First-principles data

Q: What does r2SCAN give for the (11-20) surface of CoCu2Al3 (space group P3m1) (8.2 Å film)?
A: The total magnetic moment per atom is 0.22 μB per atom.

Q: What does PBEsol give for Co3 Cu6 Ni4 Rh1 (space group #6)?
A: The total magnetic moment per atom is 0.55 μB per atom.

Task: estimate the r2SCAN+rVV10 result for the (010) surface of Mn2ZrWO8 (space group Cmmm) (10.5 Å film) (remark: not the ground state).
Answer: total magnetic moment per atom 0.67 μB per atom

Task: estimate the PBEsol result for As3 Mn4 Ru8 Sb1 (space group #221).
Answer: total magnetic moment per atom 1.00 μB per atom